| Formula | Symmetry | Case | Method | Remark | Result | expt. |
|---|---|---|---|---|---|---|
| gallium nitride (GaN) | - | substitutional Mo impurity at the Ga site, 1 in 18 | PET-OMat-S (machine-learned potential) | - | substitution energy 2.87 eV | - |
| Ca3CuN2O | P4/mmm, #123 | - | PBEsol | - | volume 14.5 Å³ per atom | - |
| vanadium tungsten boride (VWB4) | Pmmm, #47 | - | r²SCAN | - | volume 8.3 Å³ per atom | - |
| Ti4AlSiN2 | P-6m2, #187 | (11-20) surface plane, 5.9 Å film | HSE12s | - | work function 3.49 eV | - |
| tantalum niobium tungsten selenide (TaNb2WSe8) | Pmm2, #25 | neutral Se-site vacancy (next to 1 Nb and 2 Ta), 24-atom cell | rVV10 | - | density of states within about 0.4 eV of the Fermi level 0.478 states/eV per atom | - |
| YScInN3 | Pmmn | (010) surface, 4.7 Å film | HSE06 | - | mean distance to the nearest neighbour 2.242 Å; distance between the film's outermost nuclei 2.581 Å; shortest distance between two atoms 2.119 Å | - |
| Sc-Ga compound Sc3Ga | - | thin film exposing the (10-10) face, about 11 Å thick, with Ti for the outermost Sc | PBEsol+DMFT | - | largest lasting moment of a d shell in the paramagnet 0.788 μB; largest instantaneous moment of a d shell 1.837 μB; mass enhancement of the quasiparticles 1.381 | - |
| gamma-InSe | - | - | GW (G0W0 from r²SCAN) | - | calculated widest gap near the Fermi level 1.310 eV; calculated gap between filled and empty levels 1.310 eV | band gap = 1.32 eV (rhombohedral, indirect) |
| Mo-Co-Pt compound MoCo5Pt6 | Immm, #71 | (001) surface plane, 5.7 Å film | PBEsol | - | work function 5.13 eV | - |
| PbAt2 | P6_3mc, #186 | free-standing 2D crystal, 1 layer | LDA | - | hole mass (harmonic mean over directions) 0.968 m_e | - |
| trirutile MgBi2O6 | - | substitutional Sb impurity at the Bi site, 25% Sb | HSE06 | - | lattice constant a 4.786 Å; lattice constant c 9.578 Å; mean distance from the doped site to its 6 nearest neighbours 1.990 Å; change in volume per atom -2.889 % | - |
| In6AlP2As5 | Cm | neutral In vacancy (site 3 of 6), 42-atom cell, from the pure elements | r²SCAN | doubtful | formation energy 3.90 eV | - |